| Compound | Symmetry | Case | Functional | Remark | Result | measured |
|---|---|---|---|---|---|---|
| rhombohedral germanium monotelluride | - | (112̄0) face, film 8.5 angstroms in thickness | PBE0@PBE | - | EA 3.7 eV | GeTe (R3m): electron affinity = 4.2 eV (2e+20 carriers per cm³, from Al-Al2O3-GeTe junction, tunnelling) |
| t-zirconium oxide | - | O-site H, sublattice concentration 1/16 | r²SCAN | - | net spin magnetisation per cell 1 μ_B; max. atomic spin moment ms 0.221 μ_B | - |
| L10 CoPt | P4/mmm, No. 123 | (101) face, film 6.5 angstroms in thickness | GGA-PBE | - | magnetic moment 1.2 μB/atom | - |
| CrP | - | (100) film, about 8 Å thick | GGA-PBEsol | - | D(E) averaged from about 0.2 eV below to about 0.2 eV above EF 0.977 states/eV per atom | - |
| MnP-type NiSi | Pnma | (100) surface, 5.2 Å film | r²SCAN | - | work function 5.0 eV | NiSi (Pnma): work function = 4.84 eV |
| hafnium orthosilicate | P6₃mc, No. 186 | (101̄0) face, film 5.1 angstroms in thickness | GGA-PBE | - | calculated Eg (direct) 4.590 eV | - |
| ordered Mo₀.₅W₀.₅Te₂ | - | free-standing 2D crystal | GGA-PBEsol | - | work function 4.5 eV | - |
| In₂CTe | R3m, No. 160 | - | PET-MAD-S 1.6 (machine-learned potential) | - | mean atomic volume 25 A^3/atom | - |
| CoI2 | P-3m1 | sheet, 2 layers | rev-vdW-DF2 | - | average nearest-neighbor distance ⟨dNN⟩ 2.649 angstrom; separation of the outermost nuclei along the surface normal 9.197 angstrom; avg. interlayer spacing 6.287 angstrom | - |
| gallium(III) nitride | - | (101̄0) face, film 8.4 angstroms in thickness | PBE0@PBE | - | E_vac − E_VBM 6.8 eV | GaN (P63mc): ionisation energy = 7.5 eV (p-type; sum of electron affinity and band gap) |
| SnGeC2 | - | sheet | GGA-PBEsol | - | lattice parameter a 3.403 angstrom; average nearest-neighbor distance ⟨dNN⟩ 1.913 angstrom; separation of the outermost nuclei along the surface normal 0.000 angstrom; average distance from Ge to its 3 nearest neighbors 1.894 angstrom; average distance from Sn to its 3 nearest neighbors 2.031 angstrom | - |
| InBr3 | C2/m | - | r²SCAN+D3(BJ) | - | me* 0.40 m_e | - |
| Al6PAs5 | Cm | Sb substituting for As (site 3 of 5), 1 in 10 | GGA-PBEsol | - | calculated largest Eg near the Fermi energy 1.011 eV; calculated energy of the lowest unoccupied state relative to the highest occupied state 1.011 eV | - |
| NbWMo | P3m1, No. 156 | neutral W on the Nb site, 27-atom supercell | r²SCAN | - | avg. 1NN radial relaxation around the defect (+ outward, − inward) -0.017 angstrom; maximum host-atom displacement Δr_max 0.022 angstrom | - |
| anti-Ruddlesden-Popper Sr₄Sb₂O | I4/mmm, No. 139 | (100) face, film 9.9 angstroms in thickness | GGA-PBEsol | - | E_vac − E_VBM 2.8 eV | - |
| ScIn₂GaO₆ | R3, No. 146 | neutral In on the Sc site, 40-site supercell, all Δμ = 0 relative to the elemental phases | PW91 | doubtful: it includes the strain energy of another functional's geometry | energy of formation 5.4 eV | - |
| TaVCN | Cm, No. 8 | - | GGA-PBE | - | density 10.51 g/cm3; average nearest-neighbor distance ⟨dNN⟩ 2.147 angstrom; lattice parameter a 5.841 angstrom; b 5.573 angstrom; unit-cell parameter c 5.796 angstrom; β angle of the conventional unit cell 120.2 ° | - |
| SnPbO2 | P4/nmm | sheet, 1 layer | r²SCAN | doubtful | EA 1.5 eV | - |
| W₂MoSi₆ | C2/m, No. 12 | (100) face, film 3.9 angstroms in thickness | CHGNet 0.3.0 (machine-learned potential) | - | E_surf 0.8 J/m² | - |
| orthorhombic TiNiSi | Pnma, No. 62 | (100) face, film 12.3 angstroms in thickness | GGA-PBEsol | - | work function 4.5 eV | - |
| SnSi | - | (100) film, about 11 Å thick, with In for the outermost Si | PBE+rVV10L | - | work function 3.9 eV | - |
| anti-Ruddlesden–Popper Ca4As2O | I4/mmm | (100) surface, 9.0 Å film | GGA-PBEsol | - | average nearest-neighbor distance ⟨dNN⟩ 2.548 angstrom; film thickness measured between the outermost atomic centers 7.050 angstrom; minimum interatomic distance 2.250 angstrom | - |
| Ti₃CN₂ | C2/m, No. 12 | (100) face, film 9.0 angstroms in thickness | r²SCAN | - | E_surf 3.5 J/m² | - |
| diamond cubic Si | Fd-3m | (001) surface, 20.5 Å film, hydrogen-capped | AM05 | - | EA 3.9 eV | - |
| ordered In₀.₅Al₀.₅P | P4̄m2, No. 115 | In-site Pb, sublattice concentration 1/8 | GGA-PBE | - | net spin magnetisation per cell 0.925 μ_B; max. atomic spin moment ms 0.091 μ_B | - |
| La₃SiI₅ | P1̄, No. 2 | (001) face, film 9.1 angstroms in thickness | GGA-PBEsol | - | EA 3.4 eV | - |
| MnP-type rhodium germanide | - | (001) face, film 6.5 angstroms in thickness | GGA-PBEsol | - | E_surf 1.8 J/m² | - |
| Pb6S3SeTe2 | P2/m | - | GGA-PBE | - | minimum interatomic distance 2.989 angstrom | - |
| TiW | P2₁/m, No. 11 | (001) face, film 5.1 angstroms in thickness | r²SCAN | - | E_surf 2.6 J/m² | - |
| SnGeSi₂O₈ | Immm, No. 71 | - | PBE0 | - | calculated Eg 5.3 eV | - |
| beta-cristobalite silicon dioxide | I4̄2d, No. 122 | (110) face, film 5.3 angstroms in thickness | MACE-MPA-0 (machine-learned potential) | - | E_surf 1.2 J/m² | SiO2 (amorphous): mean surface energy = 0.27 J/m² (surface enthalpy) |
| ordered In₀.₅Ga₀.₅N | P3m1, No. 156 | - | GGA-PBEsol | - | lattice parameter a 3.350 angstrom; unit-cell parameter c 16.48 angstrom | - |